DFT results

Randomly placed interstitial B atoms in Ti (space group P63/mmc) (6.2 per 100 lattice sites) was studied in r2SCAN on PBEsol geometries, where its approximate relative contribution of titanium to the PDOS at E_F equals 99 % and its approximate relative contribution of boron to the PDOS at E_F equals 1 %.
Randomly placed Ru atoms on Rh sites in RhAl (space group Pm-3m) (6.1 per 100 lattice sites, or 12% of the Rh sites) was studied in r2SCAN on PBEsol geometries, where its approximate relative contribution of rhodium to the PDOS at E_F equals 85 %, its approximate relative contribution of aluminum to the PDOS at E_F equals 3 % and its approximate relative contribution of ruthenium to the PDOS at E_F equals 12 %.
Within r2SCAN on PBEsol geometries, randomly placed Si atoms on Ta sites in TaSi2 (tantalum disilicide) (space group No. 180) (12.2 per 100 lattice sites, or 37% of the Ta sites) (remark: the lattice partly rebuilt itself on relaxing) is found to have an approximate relative contribution of tantalum to the PDOS at E_F of 60 % and an approximate relative contribution of silicon to the PDOS at E_F of 40 %.
Randomly placed Pt vacancies in Pt2Si (space group I4/mmm) (6.1 per 100 lattice sites, or 9% of the Pt sites) was studied in r2SCAN on PBEsol geometries (remark: even the perfect host changes shape in PBEsol, so it may not keep this structure), where its approximate relative contribution of silicon to the PDOS at E_F equals 10 % and its approximate relative contribution of platinum to the PDOS at E_F equals 90 %.